GeAsSe [Pnna], (001) surface by RPBE => ΔE_H (RPBE) 1.38 eV
NaPt4Ge4 [I422], (100) surface by RPBE => ΔE_H (RPBE) 0.10 eV, E_ads of CO (RPBE) -0.56 eV, H adsorption energy minus CO adsorption energy (RPBE) 0.66 eV
NiInSb [F-43m], (111) surface by RPBE (remark: relaxed again to a volume 8% larger than its try's) => ΔE_H (RPBE) 0.17 eV, E_ads of OH (RPBE) 0.34 eV, H adsorption energy minus OH adsorption energy (RPBE) -0.17 eV
ZrNbCu [P4/nmm], (001) surface, slab: large by RPBE => ΔE_H (RPBE) -0.43 eV, E_ads of OH (RPBE) -0.668 eV, H adsorption energy minus OH adsorption energy (RPBE) 0.23 eV
Sc₄Sb₃Se [R3̄m], (011̄8) surface plane by RPBE => ΔE_H (RPBE) 0.43 eV
Ca₂Pt₇AlP₃ [I4̄m2], (1 1 6) surface plane by RPBE => ΔE_H (RPBE) -0.49 eV, ΔE_O (RPBE) -0.09 eV, RPBE adsorption energy difference E_ads(H) − E_ads(O) -0.40 eV
ScGa₂ [Cmmm], (0 1 0) surface plane by RPBE => ΔE_H (RPBE) -0.03 eV, E_ads of OH (RPBE) -0.95 eV, H adsorption energy minus OH adsorption energy (RPBE) 0.92 eV
Hf₆C₅ [C2/m] by RPBE => ΔE_H (RPBE) -0.776 eV
La₂BiN [P4/nmm], (0 0 1) surface plane by RPBE => ΔE_H (RPBE) 0.68 eV
VW₂MnB₄ [Pmm2], (0 0 1) surface plane by RPBE => ΔE_H (RPBE) -0.01 eV, ΔE_N (RPBE) -0.70 eV, RPBE adsorption energy difference E_ads(H) − E_ads(N) 0.686 eV
KZnAs [P63/mmc], (0001) surface by RPBE => ΔE_H (RPBE) 0.73 eV
Sr₃Ni₃Ga₄ [R3m], (101̄1) surface plane by RPBE => ΔE_H (RPBE) -0.47 eV, E_ads of CO (RPBE) -1.841 eV, H adsorption energy minus CO adsorption energy (RPBE) 1.37 eV